First-principles data

At the DFT (r2SCAN) level, orthorhombic germanium diarsenide in #55 shows a ΔEf of -0.06 eV/atom.
At the DFT-PBEsol level, SrYRh2 in Pmmn shows a ΔEf of -0.38 eV/atom.
At the optB86b-vdW level, orthorhombic lanthanum nickel carbide in #38 shows a ΔEf of -0.32 eV/atom.
At the DFT (r2SCAN) level, tetragonal Ca1 Li4 Mg4 in #139 shows a ΔEf of -0.02 eV/atom.
According to DFT (r2SCAN), GdHf3Ti8O23Cl in P1 has a ΔEf of -3.41 eV/atom.
According to DFT (r2SCAN), rhombohedral Ca4 Cl1 N2 in #166 has a ΔEf of -1.43 eV/atom.
According to r²SCAN+rVV10, rhombohedral Ba2 H6 Mg1 in #166 has a ΔEf of -0.59 eV/atom.
At the DFT (r2SCAN) level, tetragonal zirconium dihydride shows a ΔEf of -0.64 eV/atom. Measurements on it find a formation enthalpy of -169 kJ/mol (single crystal, 298 K).
According to DFT (r2SCAN), cubic Al7 Cu24 Sc1 in #225 has a ΔEf of -0.17 eV/atom.
According to r²SCAN+rVV10, Li2Ag8Pb5Mg5S20 in I-4 has a ΔEf of -0.62 eV/atom.
According to DFT (r2SCAN), orthorhombic Ag1 Cs1 Te1 in #51 has a ΔEf of -0.76 eV/atom.
According to r²SCAN+rVV10, BaLa3Y2Sb2Te4 in P4/mmm has a ΔEf of -1.65 eV/atom.